{"compound": "amorphous In-Ga-Zn oxide (In:Ga:Zn = 1:1:2)", "system": "Zn atom (bonded to 4 O and 1 H; to 4 O without the defect; 1.85 Å from the defect) at an O vacancy holding two H (charge 0; as two H on metals; the missing O was bonded to 1 Ga and 2 Zn; nearest metals Ga at 1.9 Å, Zn at 1.9 Å, Zn at 2.1 Å, Zn at 3.1 Å and Ga at 3.3 Å)", "method": "LAK on r2SCAN geometries", "remark": "such values missed their lab check; a learned potential made the glass", "⁶⁷Zn NMR quadrupolar coupling parameter C_Q [MHz]": 12.2}
{"compound": "N-doped InAs (F-43m, 6.25% of As sites substituted, 1.1×10²¹ cm⁻³)", "system": "periodic array of neutral dopants, at the undoped r2SCAN+rVV10 lattice", "method": "r2SCAN", "remark": "not checked against measurements", "mean linear strain ε_lin if the fixed-cell constraint were released [%]": -1.152, "dopant-induced linear strain normalized to dopant density [Å^3]": -10.37, "computed band gap change due to dopant-induced lattice strain alone [eV]": 0.190}
{"compound": "amorphous Al2O3 film with TaN(001) top and bottom electrodes and 4.8 × 10¹⁴ cm⁻² of extra oxygen", "system": "N atom (bonded to 6 Ta at 2.17 to 2.29 Å; bonded to the added Ta; in the electrode's outer plane) at Ta on Al's site (2.4 Å into the amorphous Al2O3 from the electrode's outer plane) in a stack", "method": "r2SCAN ΔSCF", "remark": "atoms' shifts narrowly missed their lab check; one small model of the interface; the stack has a lower, rebuilt form", "N 1s core-electron binding energy (CEBE) from the Fermi level, with one-line calibration to experiment [eV]": 397.86, "N 1s XPS chemical shift from the mean line of the electrode interior in the defect-free stack [eV]": -0.29}
{"compound": "cubic yttrium oxide", "system": "Y-site Zn, charge 0, spin 1/2, on the Y site with 6 O at a mean 2.28 Å, about C1 symmetry, nucleus: Zn with 4 O at 2.00 to 2.21 Å, part of the defect, 2.86 Å from the atom with the most spin", "method": "DD-PBE0 on HSE06 geometries", "remark": "a lower, rearranged state exists; the isotropic part lacks core polarization", "a_iso(⁶⁷Zn) [MHz]": -11.2, "axial hyperfine parameter b(⁶⁷Zn) (where A∥ = a + 2b) [MHz]": 0.53}
{"compound": "Pb single atom on pristine 1T-phase PtS2 monolayer, free-standing", "system": "at the transition state for passing through", "method": "r2SCAN+rVV10", "vertical distance from the sheet midplane [Å]": 1.37, "Bader effective charge of Pb, positive for electron loss [e]": 0.96, "Hirshfeld moment on Pb [μB]": 0.00, "net spin magnetization [μB]": 0.0, "shortest Pb-S distance [Å]": 2.43, "shortest Pb-Pt distance [Å]": 2.64}
{"compound": "amorphous indium gallium zinc oxide with an atomic ratio of In:Ga:Zn = 1:2:1", "system": "O atom (bonded to 1 In and 2 Ga; to 2 In and 2 Ga without the defect; 2.82 Å from the defect) at an O vacancy (charge 0; the missing O was bonded to 2 Ga and 2 Zn; nearest metals Ga at 1.3 Å, Zn at 1.8 Å, Zn at 2.0 Å, Ga at 2.4 Å and Ga at 3.2 Å)", "method": "HSE06 on r2SCAN geometries", "remark": "such values missed their lab check; a learned potential made the glass; includes a lasting rearrangement of the glass", "¹⁷O quadrupole coupling C_Q (eQV_zz/h) [MHz]": -4.66}
{"compound": "amorphous indium gallium zinc oxide with an atomic ratio of In:Ga:Zn = 1:3:6", "system": "O atom (bonded to 4 Zn; 3.11 Å from the defect) at an O vacancy holding one H (charge -1; as H on metal; the missing O was bonded to 1 Ga and 2 Zn; nearest metals Ga at 1.8 Å, Zn at 1.9 Å, Zn at 2.5 Å, Ga at 2.9 Å and Zn at 3.4 Å)", "method": "HSE06 on r2SCAN geometries", "remark": "such values missed their lab check; a learned potential made the glass; it may ionize in a larger cell; metals trap two of the electrons, and in HSE06 such forms are almost never as stable as charge +1", "¹⁷O quadrupole coupling C_Q (eQV_zz/h) [MHz]": -2.31}
{"compound": "decomposition of MoO2Br2* into MoOBr2* and O* over the Mo/Si-terminated (110) facet of MoSi2 in its tetragonal phase", "method": "harmonic transition-state theory on optB88-vdW//rev-vdW-DF2", "remark": "the same calculation in rev-vdW-DF2 missed its lab check on barriers; it probably has a faster way to split; no saddle, as the path falls straight to the products", "log10 of the forward rate constant in s⁻¹ at 200 °C": 10.5, "log10 of the forward rate constant in s⁻¹ at 300 °C": 10.9, "log10 of the forward rate constant in s⁻¹ at 400 °C": 11.2, "base-10 logarithm of the per-site reverse rate constant in s⁻¹ at 300 °C and unit coverages": 7.7, "log₁₀ of the surface reaction probability per collision from the gas phase at 300 °C": 0.0}
{"compound": "am-Ga2O3", "system": "Ga atom (bonded to 4 O; to 5 O without the defect; 2.07 Å from the defect) at an O vacancy holding one H (charge +1; as H on metal; the missing O was bonded to 3 Ga; nearest metals Ga at 1.9 Å, Ga at 2.1 Å, Ga at 2.1 Å, Ga at 3.0 Å and Ga at 3.2 Å)", "method": "LAK on r2SCAN geometries", "remark": "such values missed their lab check; a learned potential made the glass", "⁷¹Ga QCC (C_Q) [MHz]": -24.2}
{"compound": "ligand-transfer intermediate in the gas-phase reaction CoCl2 + AlI3 → CoClI + AlClI2", "system": "quartet, with both the old and the new bonds", "method": "ωB97X-D3(BJ)", "length of the Co–Cl bond that is cleaved in the reaction [Å]": 2.45, "Co-Cl Mayer bond order (bond broken by the reaction)": 0.42, "length of the Al–I bond that is cleaved in the reaction [Å]": 2.55, "Al-I Mayer bond order (bond broken by the reaction)": 0.82, "cobalt–iodine distance for the bond that the reaction forms [Å]": 2.69, "Mayer bond index of the Co-I bond that the reaction creates": 0.55}
{"compound": "interstitial F at the coincidence interface of tetragonal MoSi2(110) with bcc Ta(110)", "system": "most stable interstitial site, one solute atom per 1.06 nm², matched at 3:7 surface cells, rotated by 24.7°, Ta strained by 1.4% and -3.1%", "method": "r2SCAN", "remark": "not checked against measurements; an idealized interface, with no sites tried inside the Ta", "segregation energy relative to an interstitial site in bulk MoSi2 (negative = favourable) [eV]": -4.12}
{"compound": "hydroxylated α-cristobalite SiO2(101) (single silanols, 4.9 OH/nm²)", "system": "W atom (in F4H3N2W; bonded to 4 F and 2 N, and to O of the surface) of the adsorbed product of the step O-WF5* + N2H4 → O-WF4(NHNH2)* + HF (earlier: WF6 binds at O-H and loses F as HF), coverage 0.61 per nm²", "method": "PBEsol ΔSCF on r2SCAN+rVV10 geometries", "remark": "its lab check passed, but had no case like this; its calibration, in a metal, may not carry over; the product may have lower forms; less sure, as electrons probably drifted into a level that the hole pulls down; functionals disagree widely; less sure for a transition metal in a compound", "W 4f7/2 binding energy (referenced to the vacuum level of the adsorbate-free surface, calibrated to one measured line) [eV]": 41.95}